Computed values

Ga<sub>2</sub>SeS (R3m, No. 160)
functional: HSE06@PBE
calculated direct band gap: 1.886 eV

GaCuS<sub>2</sub> (P6<sub>3</sub>/mmc, No. 194)
functional: MS2
m<sub>h</sub>* (harmonic average over directions): 0.636 m_0
lab value: GaCuS2 (phase not stated): hole mass 0.69 m_e (average)